[r2SCAN] AgRuF5 [C2/c]: energy of formation = -1.76 eV/atom
[r2SCAN+rVV10] Rb4Au2SbP [Amm2]: energy of formation = -0.56 eV/atom
[r2SCAN] Mg7Ag2Zn2 [Imm2]: energy of formation = -0.05 eV/atom
[r2SCAN] LaTiPt2Zn [I-4m2]: energy of formation = -0.93 eV/atom
[r2SCAN] Y2Pt3InAl4 [P-4m2]: energy of formation = -1.02 eV/atom
[r2SCAN] YSnGe [Cmcm]: energy of formation = -0.68 eV/atom
[r2SCAN+rVV10] C4H6N4O4 [P-1]: energy of formation = -0.53 eV/atom
[r2SCAN] TaFeCoGa [F-43m]: energy of formation = -0.26 eV/atom